Compound, Space group, Case, Theory, Result, experiment
hexagonal NiB2, No. 191, -, r²SCAN, cohesive energy 5.53 eV/atom, -
cubic ScIn, No. 221, -, r²SCAN, cohesive energy 3.72 eV/atom, -
triclinic Li10Be2O7, No. 2, -, GGA-PBE, cohesive energy 4.38 eV/atom, -
4H hexagonal perovskite BaRhO3, -, -, GGA-PBE, cohesive energy 5.01 eV/atom, -
CaO·H2O, Pnma, -, GGA-PBE, cohesive energy 4.29 eV/atom, "Ca(OH)2 (P-3m1): cohesive energy = 2097.9 kJ/mol (298 K, enthalpy of atomisation at 298.15 K)"
orthorhombic TaNiOs2, No. 62, -, r²SCAN, cohesive energy 7.42 eV/atom; DOS at EF 0.54 per eV per atom, -
Sc4Be3Ge4, R3m, -, r²SCAN, cohesive energy 4.56 eV/atom; DOS at EF 0.417 per eV per atom, -
monoclinic KGeOsO5, No. 15, -, r²SCAN, cohesive energy 4.91 eV/atom, -
cubic NaNiH3, No. 221, -, r²SCAN, cohesive energy 2.77 eV/atom, -
orthorhombic Ta4MoCN4, No. 38, -, r2SCAN+rVV10, cohesive energy 7.77 eV/atom; DOS at EF 0.10 per eV per atom, -
trigonal ordered Ni2Al2Sn0.5Si0.5, No. 156, -, GGA-PBE, cohesive energy 4.54 eV/atom; DOS at EF 0.26 per eV per atom, -
Cu3ScO4, R-3, -, r²SCAN, cohesive energy 4.89 eV/atom, -
trigonal Sr3Cr3N8, No. 164, -, r²SCAN, cohesive energy 4.53 eV/atom, -
tetragonal ZrTa6Nb2S, No. 129, non-spin-polarized, GGA-PBE, cohesive energy 7.48 eV/atom; DOS at EF 1.16 per eV per atom, -
AlTiTaO6, P2, -, r²SCAN, cohesive energy 6.93 eV/atom, -
epsilon-NbN, P63/mmc, -, r²SCAN, cohesive energy 6.81 eV/atom; DOS at EF 0.285 per eV per atom, "NbN (NaCl type, Fm-3m): cohesive energy = 7.49 eV per atom"